We ran SG4 on Zr3TiAs4 (space group P3m1) and found that its average DOS within approximately ±0.4 eV of the Fermi level is 0.376 states/eV per atom.
When AgLaCdF6 (space group P-6) is calculated with HSE06, the cell volume per atom is 13.9 A^3/atom.
We ran MACE-MPA-0 (machine-learned potential) on PdPt₃P₂Te₆ (space group #12) and found that its shear modulus (VRH average) is 19.68 GPa, its E_Hill is 50.49 GPa, its maximum zone-centre phonon frequency ω_max of the modelled cell is 259.3 cm-1, its energy of mixing ΔE_mix (reference states: Pd₂PTe₃ and Pt₂PTe₃, both in space group P3̄m1) is 0.840 meV atom⁻¹, its isotropic Poisson ratio (VRH) is 0.283 and its polycrystalline P-wave velocity is 2.757 km s⁻¹.
When a neutral titanium antisite on the chromium site in Ti₄CrCN₄ (space group #166) (40-atom simulation cell) is calculated with r2SCAN, the average outward relaxation of the first-neighbor shell around the defect is 0.023 Å and the largest displacement magnitude among host-lattice atoms is 0.031 Å.
We ran r2SCAN on nickel-site gold (3-fold site) in Ti₄NbNi₃Ge₄ (space group #6) (substitution level 1/6) and found that its substitution energy is 0.57 eV.
We ran r2SCAN on lead-site palladium in rock-salt lead monotelluride (substitution level 1/16) and found that its substitution energy is 1.94 eV.
We ran r2SCAN on gold-site zinc in Ba₂AuCu (space group #26) (substitution level 1/8) and found that its length of lattice vector a is 4.682 Å, its lattice parameter b is 6.541 Å, its c lattice constant is 8.647 Å, its average bond length at the dopant site (2 nearest neighbors) is 2.560 Å and its relative change in volume per atom is 0.651 %.
When Sc6AsP2Sb3 (space group C2/m) is calculated with PBEsol, the polycrystalline P-wave velocity is 5.407 km s⁻¹, the isotropic aggregate VS is 3.024 km s⁻¹ and the Debye temperature ΘD from the average sound velocity is 361.3 K.
When Mg substituting for Cu in Cu3SbS4 (space group P-43m) (1 in 12) is calculated with r2SCAN, the length of lattice vector a is 5.411 Å, the average bond length at the dopant site (4 nearest neighbors) is 2.440 Å and the relative change in volume per atom is 2.124 %.
We ran rev-vdW-DF2 on ZrTaMo₂S₈ (space group #187) and found that its average DOS within approximately ±0.4 eV of the Fermi level is 0.304 states/eV per atom.
We ran PBEsol on a (100) slab of CaPdBN (space group #129) (9.3-Å-thick slab) and found that its surface formation energy is 1.39 J m-2.
We ran HSE06 on a (110) slab of elemental tin (space group #205) (8.5-Å-thick slab) (remark: doubtful: the cells may differ in a second way, such as a distortion that only some of them made, so their differences needn't come from the stated change) and found that its WF is 4.15 eV. Experimentally, Sn (β, I41/amd) has a work function of 4.5 eV (outgassed surface, photoelectric threshold).
When a neutral Rh interstitial in SrRh4Ga6 (space group P-6m2) (33-atom cell, from the pure elements) is calculated with r2SCAN, the formation energy E_f is 1.51 eV.
We ran vdW-DF-C09 on a (100) slab of Rh₄Ni₃Ge (space group #139) (9.5-Å-thick slab) and found that its theoretical bandgap energy is 0.00 eV.
We ran r2SCAN+SOC on rhodium-site gold in VRh₂Ga (space group #123) (substitution level 1/16) and found that its average DOS within approximately ±0.4 eV of the Fermi level is 0.599 states/eV per atom.
We ran PBEsol on a (010) slab of TiCo (space group #62) (6.1-Å-thick slab) and found that its theoretical bandgap energy is 0.00 eV. As measured, bulk TiCo (Pm-3m) has a band gap of 0 eV (a metal, no gap).
When Rb₂Te₅ (space group #12) is calculated with r2SCAN, the theoretical largest gap near EF is 0.643 eV and the theoretical HOMO-LUMO gap is 0.643 eV.
We ran r2SCAN on a (100) slab of orthorhombic ruthenium diboride (5.7-Å-thick slab) and found that its surface formation energy is 2.65 J m-2.
When the (10-10) surface of MgLaCu2 (space group P63/mmc) (11.9 Å film) is calculated with HSE06, the WF is 2.90 eV.
We ran r2SCAN on WMoSi2C4 (space group P3m1) and found that its average DOS within approximately ±0.2 eV of the Fermi level is 0.418 states/eV per atom.
We ran r2SCAN+SOC on a neutral gallium antisite on the tin site (4-fold site) in Sr₂Cu₄GaSn₃ (space group #115) (30-atom simulation cell) and found that its average DOS within approximately ±0.4 eV of the Fermi level is 0.406 states/eV per atom.
We ran r2SCAN on BaPt2CuGa4 (space group R-3m) and found that its length of lattice vector a is 4.295 Å, its c lattice constant is 28.92 Å, its crystallographic density Dx is 9.380 g cm⁻³, its average nearest-neighbor distance is 2.674 Å and its minimum distance between any two atoms is 2.572 Å.
We ran HSE06 on TlIn4I5 (space group C2/m) and found that its theoretical largest gap near EF is 1.885 eV and its theoretical HOMO-LUMO gap is 1.885 eV.
We ran PBEsol on a (001) slab of MnP-type iron monoarsenide (5.9-Å-thick slab) (remark: not the ground state) and found that its net magnetic moment μ is 0.74 μB/atom.
We ran PET-OMat-S (machine-learned potential) on an erbium substitutional in fcc iridium (space group #225) (substitution level 1/27) and found that its substitution energy is -0.62 eV.
We ran HSE06 on gallium-site zirconium (4-fold site) in β-gallium sesquioxide (substitution level 1/12) and found that its theoretical largest gap near EF is 3.813 eV and its theoretical HOMO-LUMO gap is 0.000 eV. As measured, undoped Ga2O3 (C2/m) has a band gap of 4.9 eV (bulk).
We ran MACE-MPA-0 (machine-learned potential) on Ti2NbSb (space group P4/mmm) (remark: without LO-TO splitting) and found that its highest phonon wavenumber at q = 0 (without LO–TO splitting) is 197 cm-1.
When Br substituting for S (site 2 of 3) in MgCu2SiS4 (space group Pmn21) (1 in 16) is calculated with r2SCAN+D3(BJ)-ATM, the total magnetization of the cell is 1 Bohr magnetons and the maximum spin magnetic moment on a single atom is 0.277 Bohr magnetons.
We ran evGW@r2SCAN on the neutral hydrogen interstitial in CsScHgF₆ (space group #149) (27-atom simulation cell) and found that its theoretical HOMO-LUMO gap is 4.425 eV.
When a neutral barium monovacancy (site 2 of 3) in Ba₃Mn₂CoO₉ (space group #160) (30-atom simulation cell) is calculated with MS-B86bl, the average DOS within approximately ±0.4 eV of the Fermi level is 0.355 states/eV per atom, the spin polarization near the Fermi level is -55.16 %, the total magnetization of the cell is 4.001 Bohr magnetons and the maximum spin magnetic moment on a single atom is 2.612 Bohr magnetons.
When TaMo (space group I4/mmm) is calculated with WC, the average DOS within approximately ±0.2 eV of the Fermi level is 0.589 states/eV per atom.
When Na₂TiNi₂S₄ (space group #12) is calculated with PBEsol, the minimum distance between any two atoms is 2.183 Å.